Simulation summary

tetragonal Fe2NiSn (space group P4/mmm) by PBEsol → density of states within about 0.2 eV of the Fermi energy 0.721 states/eV per atom, ⟨v_F⟩ 2.712 10⁵ m/s, spin polarisation in the vicinity of the Fermi level -29.88 %, Hill shear modulus 49.96 GPa, Young's modulus (Voigt–Reuss–Hill average) 136.3 GPa, single-crystal elastic constant C11 213.8 GPa
tetragonal Zr3Se2 (space group I4/mmm), under 4.5 GPa by r2SCAN+D3(BJ)-ATM → density of states within about 0.2 eV of the Fermi energy 0.357 states/eV per atom
Ag2HgSiSTe3 (space group Cm) by SevenNet-0 (machine-learned potential) → formation enthalpy -0.19 eV/atom
monoclinic HfSnPt2S8 (space group P2/m) by rev-vdW-DF2 → mean distance between the tin site and the 6 closest atoms 2.581 Å
CoNiC2 (space group Pm) by MS-B86bl → density of states within about 0.2 eV of the Fermi energy 0.739 states/eV per atom, ⟨v_F⟩ 2.523 10⁵ m/s
TaV2MoO6 (space group R3), -0.8% biaxial strain in the (0001) plane by r2SCAN (remark: doubtful: the cells may differ in a second way, such as a distortion that only some of them made, so their differences needn't come from the stated change) → net spin moment 0.30 μ_B/atom
tetragonal URuAl5 (space group P4/mmm) by PBEsol+SOC (remark: not the ground state) → net spin moment 0.17 μ_B/atom
hexagonal MoCu5 (space group P-62m), lattice fixed to that of MoPd5 by optB88-vdW → density of states within about 0.2 eV of the Fermi energy 0.693 states/eV per atom
orthorhombic PbS (space group Amm2) by r2SCAN (remark: doubtful: the gap is so narrow that the bands may be crossed or inverted) → calculated direct band gap 0.564 eV [measured: PbS (rocksalt, Fm-3m): smallest direct gap = 0.41 eV (300 K, direct)]
orthorhombic CuPt (space group Pmma) by HSE06 → calculated band gap 0.00 eV
tetragonal Y2TiCoSi2 (space group P-4m2) by PET-OMat-S (machine-learned potential) → Hill shear modulus 43.30 GPa, Young's modulus (Voigt–Reuss–Hill average) 113.2 GPa, single-crystal elastic constant C11 141.9 GPa, single-crystal elastic constant C12 78.82 GPa, single-crystal elastic constant C13 73.89 GPa, single-crystal elastic constant C33 144.6 GPa
cubic ScCuZnAl (space group F-43m) by LDA → formation enthalpy -0.43 eV/atom
tetragonal CoNi2AuIn2 (space group P-4m2) by HSE06 (remark: not the ground state) → density of states within about 0.2 eV of the Fermi energy 0.394 states/eV per atom, spin polarisation in the vicinity of the Fermi level -5.83 %, largest local magnetic moment (spin contribution) 2.011 μB
triclinic Cd2Ga2Sn3 (space group P-1), 50% unlike-species pairs, P-1 ordering by PET-OMAD-S (machine-learned potential) (remark: doubtful) → volume 23.7 A^3/atom
2H-BaNiO3 (space group P6_3/mmc), -1% isotropic strain within the (11-20) plane by PET-OMAD-S+D3(BJ) (machine-learned potential) → energy difference ΔE with respect to the unstrained lattice 1.667 meV atom⁻¹, average in-plane stress (tensile positive) -2.192 GPa
orthorhombic MgZn4S4Se (space group Imm2) by AM05 → formation enthalpy -0.82 eV/atom